1. SnSe₃ (P2₁/m, monoclinic): r2SCAN+rVV10 formation energy per atom -0.2 eV atom⁻¹
2. double perovskite strontium yttrium niobate: r2SCAN meta-GGA formation energy per atom -3.4 eV atom⁻¹